Computed values

Within r²SCAN, hexagonal La3Mg3Pd2In (space group #189) is found to have a states at the Fermi level per eV per atom of its element (La 5d) of 0.88, a states at the Fermi level per eV per atom of its element (La 4f) of 0.11, a states at the Fermi level per eV per atom of its element (Pd 4d) of 0.11, a states at the Fermi level per eV per atom of its element (In 5s) of 0.013 and a states at the Fermi level per eV per atom of its element (In 5p) of 0.33. Within r²SCAN, cubic ordered Hf0.5Zr0.5Co (space group #225) is found to have a states at the Fermi level per eV per atom of its element (Hf 5d) of 0.54, a states at the Fermi level per eV per atom of its element (Zr 4d) of 0.57 and a states at the Fermi level per eV per atom of its element (Co 3d) of 0.17. Mg3TaIr4 (space group P4/mmm) was studied in r²SCAN, where its states at the Fermi level per eV per atom of its element (Ta 5d) equals 0.28 and its states at the Fermi level per eV per atom of its element (Ir 5d) equals 0.20. Within r²SCAN, trigonal Ca2PdZn6 (space group #164) is found to have a states at the Fermi level per eV per atom of its element (Ca 3d) of 0.51, a states at the Fermi level per eV per atom of its element (Pd 4d) of 0.17 and a states at the Fermi level per eV per atom of its element (Zn 3d) of 0.007. Within r²SCAN, tetragonal Sr2CaGeO (space group #123) is found to have a states at the Fermi level per eV per atom of its element (Sr 4d) of 0.008, a states at the Fermi level per eV per atom of its element (Ca 3d) of 0.010, a states at the Fermi level per eV per atom of its element (Ge 4s) of 0.00, a states at the Fermi level per eV per atom of its element (Ge 4p) of 0.014 and a states at the Fermi level per eV per atom of its element (O 2p) of 0.00. Within r²SCAN, orthorhombic BiP2O6 (space group #63) is found to have a states at the Fermi level per eV per atom of its element (Bi 6s) of 0.032, a states at the Fermi level per eV per atom of its element (Bi 6p) of 0.30, a states at the Fermi level per eV per atom of its element (P 3p) of 0.003 and a states at the Fermi level per eV per atom of its element (O 2p) of 0.011. Within r²SCAN, monoclinic Zr2Pd2Zn3 (space group #12) is found to have a states at the Fermi level per eV per atom of its element (Zr 4d) of 1.14, a states at the Fermi level per eV per atom of its element (Pd 4d) of 0.16 and a states at the Fermi level per eV per atom of its element (Zn 3d) of 0.012. hexagonal Ba5Al5Sn (space group #187) was studied in r²SCAN, where its states at the Fermi level per eV per atom of its element (Ba 5d) equals 0.28, its states at the Fermi level per eV per atom of its element (Al 3p) equals 0.31, its states at the Fermi level per eV per atom of its element (Sn 5s) equals 0.003 and its states at the Fermi level per eV per atom of its element (Sn 5p) equals 0.30. Within r²SCAN, orthorhombic GeIrO4 (space group #65) is found to have a states at the Fermi level per eV per atom of its element (Ge 4s) of 0.009, a states at the Fermi level per eV per atom of its element (Ge 4p) of 0.013, a states at the Fermi level per eV per atom of its element (Ir 5d) of 0.80 and a states at the Fermi level per eV per atom of its element (O 2p) of 0.15. monoclinic Y2Ir3Al9 (space group #15) was studied in r²SCAN, where its states at the Fermi level per eV per atom of its element (Y 4d) equals 0.58, its states at the Fermi level per eV per atom of its element (Ir 5d) equals 0.27 and its states at the Fermi level per eV per atom of its element (Al 3p) equals 0.20. Within r²SCAN, rhombohedral HfPt4Al3 (space group #166) is found to have a states at the Fermi level per eV per atom of its element (Hf 5d) of 0.70, a states at the Fermi level per eV per atom of its element (Pt 5d) of 0.21 and a states at the Fermi level per eV per atom of its element (Al 3p) of 0.18. Within r²SCAN, monoclinic CaNb3O8 (space group #8) is found to have a states at the Fermi level per eV per atom of its element (Ca 3d) of 0.003, a states at the Fermi level per eV per atom of its element (Nb 4d) of 0.30 and a states at the Fermi level per eV per atom of its element (O 2p) of 0.013. Within r²SCAN, cubic Sc3Co6Si2 (space group #229) is found to have a states at the Fermi level per eV per atom of its element (Sc 3d) of 0.44, a states at the Fermi level per eV per atom of its element (Co 3d) of 0.58 and a states at the Fermi level per eV per atom of its element (Si 3p) of 0.36. monoclinic Ta2NbSe6 (space group #12) was studied in r2SCAN+rVV10, where its states at the Fermi level per eV per atom of its element (Ta 5d) equals 0.70, its states at the Fermi level per eV per atom of its element (Nb 4d) equals 1.15 and its states at the Fermi level per eV per atom of its element (Se 4p) equals 0.17. hexagonal La2BiAs (space group #194) was studied in r2SCAN+rVV10, where its states at the Fermi level per eV per atom of its element (La 5d) equals 0.14, its states at the Fermi level per eV per atom of its element (La 4f) equals 0.023, its states at the Fermi level per eV per atom of its element (Bi 6s) equals 0.00, its states at the Fermi level per eV per atom of its element (Bi 6p) equals 0.12, its states at the Fermi level per eV per atom of its element (As 4s) equals 0.00 and its states at the Fermi level per eV per atom of its element (As 4p) equals 0.035. Within r²SCAN, tetragonal Ti2PtZn2 (space group #139) is found to have a states at the Fermi level per eV per atom of its element (Ti 3d) of 0.72, a states at the Fermi level per eV per atom of its element (Pt 5d) of 0.22 and a states at the Fermi level per eV per atom of its element (Zn 3d) of 0.010. Within r²SCAN, hexagonal HfCo3B2 (space group #191) is found to have a states at the Fermi level per eV per atom of its element (Hf 5d) of 0.16, a states at the Fermi level per eV per atom of its element (Co 3d) of 0.46 and a states at the Fermi level per eV per atom of its element (B 2p) of 0.13. tetragonal Ti8CoAu3 (space group #123) was studied in r²SCAN, where its states at the Fermi level per eV per atom of its element (Ti 3d) equals 0.49, its states at the Fermi level per eV per atom of its element (Co 3d) equals 0.20 and its states at the Fermi level per eV per atom of its element (Au 5d) equals 0.074. monoclinic Sc6Zn3Ga (space group #11) was studied in r²SCAN, where its states at the Fermi level per eV per atom of its element (Sc 3d) equals 1.16, its states at the Fermi level per eV per atom of its element (Zn 3d) equals 0.023, its states at the Fermi level per eV per atom of its element (Ga 4s) equals 0.015 and its states at the Fermi level per eV per atom of its element (Ga 4p) equals 0.13. monoclinic Y3ZnAl3 (space group #12) was studied in r²SCAN, where its states at the Fermi level per eV per atom of its element (Y 4d) equals 0.75, its states at the Fermi level per eV per atom of its element (Zn 3d) equals 0.013 and its states at the Fermi level per eV per atom of its element (Al 3p) equals 0.28. orthorhombic BaAgZnIn2 (space group #44) was studied in r²SCAN, where its states at the Fermi level per eV per atom of its element (Ba 5d) equals 1.03, its states at the Fermi level per eV per atom of its element (Ag 4d) equals 0.052, its states at the Fermi level per eV per atom of its element (Zn 3d) equals 0.009, its states at the Fermi level per eV per atom of its element (In 5s) equals 0.052 and its states at the Fermi level per eV per atom of its element (In 5p) equals 0.62. Within r²SCAN, orthorhombic La3Pd2Ge3 (space group #63) is found to have a states at the Fermi level per eV per atom of its element (La 5d) of 0.37, a states at the Fermi level per eV per atom of its element (La 4f) of 0.069, a states at the Fermi level per eV per atom of its element (Pd 4d) of 0.21, a states at the Fermi level per eV per atom of its element (Ge 4s) of 0.009 and a states at the Fermi level per eV per atom of its element (Ge 4p) of 0.48. LaNi6Ge4 (space group P-6m2) was studied in r²SCAN, where its states at the Fermi level per eV per atom of its element (La 5d) equals 0.66, its states at the Fermi level per eV per atom of its element (La 4f) equals 0.051, its states at the Fermi level per eV per atom of its element (Ni 3d) equals 0.65, its states at the Fermi level per eV per atom of its element (Ge 4s) equals 0.030 and its states at the Fermi level per eV per atom of its element (Ge 4p) equals 0.33. tetragonal ordered Pd3In0.5Ga0.5 (space group #123) was studied in r²SCAN, where its states at the Fermi level per eV per atom of its element (Pd 4d) equals 0.82, its states at the Fermi level per eV per atom of its element (In 5s) equals 0.18, its states at the Fermi level per eV per atom of its element (In 5p) equals 0.17, its states at the Fermi level per eV per atom of its element (Ga 4s) equals 0.24 and its states at the Fermi level per eV per atom of its element (Ga 4p) equals 0.15. tetragonal Sr3RhTiO7 (space group #107) was studied in r²SCAN, where its states at the Fermi level per eV per atom of its element (Sr 4d) equals 0.023, its states at the Fermi level per eV per atom of its element (Rh 4d) equals 1.17, its states at the Fermi level per eV per atom of its element (Ti 3d) equals 0.003 and its states at the Fermi level per eV per atom of its element (O 2p) equals 0.12. Within r2SCAN+rVV10, monoclinic Ca2Sc3Bi4 (space group #14) is found to have a states at the Fermi level per eV per atom of its element (Ca 3d) of 0.22, a states at the Fermi level per eV per atom of its element (Sc 3d) of 0.91, a states at the Fermi level per eV per atom of its element (Bi 6s) of 0.005 and a states at the Fermi level per eV per atom of its element (Bi 6p) of 0.051. Within r²SCAN, tetragonal Mg5Ni4Ag (space group #123) is found to have a states at the Fermi level per eV per atom of its element (Ni 3d) of 0.35 and a states at the Fermi level per eV per atom of its element (Ag 4d) of 0.027. monoclinic Tl3Cu2CrF9 (space group #12) was studied in r2SCAN+U, where its states at the Fermi level per eV per atom of its element (Tl 6s) equals 0.00, its states at the Fermi level per eV per atom of its element (Tl 6p) equals 0.002, its states at the Fermi level per eV per atom of its element (Cu 3d) equals 0.51, its states at the Fermi level per eV per atom of its element (Cr 3d) equals 0.010 and its states at the Fermi level per eV per atom of its element (F 2p) equals 0.015. tetragonal Ti5Mn4Ga (space group #123) was studied in r²SCAN, where its states at the Fermi level per eV per atom of its element (Ti 3d) equals 0.53, its states at the Fermi level per eV per atom of its element (Mn 3d) equals 0.71, its states at the Fermi level per eV per atom of its element (Ga 4s) equals 0.008 and its states at the Fermi level per eV per atom of its element (Ga 4p) equals 0.19. Li2BaCu2P2 (space group R-3m) was studied in r²SCAN, where its states at the Fermi level per eV per atom of its element (Ba 5d) equals 0.38, its states at the Fermi level per eV per atom of its element (Cu 3d) equals 0.084 and its states at the Fermi level per eV per atom of its element (P 3p) equals 0.17. half-Heusler MgCuSb was studied in r²SCAN, where its states at the Fermi level per eV per atom of its element (Cu 3d) equals 0.045, its states at the Fermi level per eV per atom of its element (Sb 5s) equals 0.017 and its states at the Fermi level per eV per atom of its element (Sb 5p) equals 0.13. Within r²SCAN, orthorhombic Zr2TaRh3 (space group #71) is found to have a states at the Fermi level per eV per atom of its element (Zr 4d) of 0.40, a states at the Fermi level per eV per atom of its element (Ta 5d) of 0.37 and a states at the Fermi level per eV per atom of its element (Rh 4d) of 0.24.